Calculated properties

* Fe3CoAs4 (Pm, no. 6): r2SCAN bulk modulus 94 GPa
* Si3O4N2H2 (I-42m, no. 121): a learned potential, on a structure that the potential relaxed and DFT didn't volume of the MLFF-optimized structure without DFT optimization 14.64 Å³/atom, formation energy from a machine-learning potential on its own relaxed structure without DFT relaxation -2.062 eV per atom, machine-learned force field energy above the hull of competing phases (MLFF-optimised geometry, not optimised by DFT) 22 meV atom⁻¹